Computed values

formula  symmetry  case  method  largest principal value of the PBEsol BTE lattice thermal conductivity tensor at 300 K [W/m-K]  directionally averaged isotopically pure lattice thermal conductivity κ$_{lat}$ at 300 K from the Boltzmann transport equation with the PBEsol functional [W/m-K]  four-phonon scattering fraction for heat-carrying phonons at 300 K (BTE, PBEsol) [%]  PBEsol BTE phonon MFP at 50% thermal conductivity accumulation at 300 K [nm]  lattice thermal conductivity along the a axis at 300 K from the Boltzmann transport equation with the PBEsol functional [W/m-K]  lattice thermal conductivity along the b axis at 300 K from the Boltzmann transport equation with PBEsol [W/m-K]
KMgAs  P4/nmm, No. 129  temperature: 300  DFT (PBEsol)  4.96  3.91  13  19.2  4.96  4.96